formula	symmetry	case	theory	remark	result
U2Nb	P6/mmm, no. 191	-	HSE03	-	density of states N(E) averaged over approximately EF ± 0.2 eV 1.105 states/eV per atom; average vF 3.059 10⁵ m/s
PdCuPSeS	Cmc21, no. 36	-	r2SCAN	-	atomic volume 17.7 Å3/atom
GeSe2	P63/mmc	-	LDA	doubtful: it includes the strain energy of another functional's geometry	E − E(P41212) 181.6 meV atom⁻¹
SnCl3Br	Pmn21, no. 31	at 2 GPa	TASK	-	calculated Eg^dir 4.182 eV
CsNaOsO4	I-4	-	PET-OMat-S (machine-learned potential)	-	atomic volume 24.6 Å3/atom
Gd2Pt5Si2	P4/mmm, no. 123	-	optB86b-vdW+U	-	atomic volume 17.4 Å3/atom
Ga4Al4P5As3	Pmm2, no. 25	-	r2SCAN	-	strong-absorption edge at α = 10 × 10⁴ cm⁻¹ 2.969 eV; optical reflectance for 589 nm light 29.53 %; RI at 589 nm 3.379; imaginary part of the refractive index at 589 nm 0.063; imaginary part of the refractive index at 193 nm 2.902
CuAl3	P63/mmc, no. 194	-	LDA	-	atomic volume 15.2 Å3/atom
Ti2ZnRh5	I4/mmm, no. 139	-	PET-OMAD-S (machine-learned potential)	without LO-TO splitting	highest-frequency Γ mode without LO–TO splitting 255 cm^-1
K6AsBi	P-6m2	+1% biaxial strain in the (10-10) plane, other dimensions held	WC	-	elastic strain energy 0.822 meV atom⁻¹; ⟨σ∥⟩ (tension positive) 0.310 GPa
Sc2PdAl4Ge2	I4/mmm, no. 139	-	r2SCAN	-	formation energy per atom -0.64 eV/atom
CoNi3Pd4	R3m, no. 160	on the lattice of CoNi3Cu4	r2SCAN	-	density of states N(E) averaged over approximately EF ± 0.2 eV 0.881 states/eV per atom; spin polarization around the Fermi energy -65.31 %; maximum spin magnetic moment on a single atom 1.988 μ_B